Simulation summary

| Formula | Case | Theory | Remark | Mixing energy relative to isostructural BiSbSeTe2 and BiAsSeTe2 sheets [meV atom⁻¹] |
|---|---|---|---|---|
| Bi3SbAs2Se3Te6 | two-dimensional (2D) nanosheet | HSEsol | doubtful: it includes the strain energy of another functional's geometry | 8.976 |